hydroxylated (001) surface of monoclinic HfO$_2$ with 7.6 bridging OH groups per nm², band of the O-H stretch of OH bonded to two Hf (4 modes per cell), 1.1 nm² cell by DFT (PBEsol) (remark: not checked against measurements; rough, from few k-points) => infrared intensity per cell, sum of the two in-plane polarizations 260 km/mol
hexagonal germanium dioxide, complex of Hf at the Ge position and P at the Ge position, charge +1, C1 symmetry, local vibrational mode: the 9th highest of 9, in a phonon gap by r2SCAN meta-GGA (remark: its lab check passed, but had no case like this) => mode frequency (harmonic) 369 cm^-1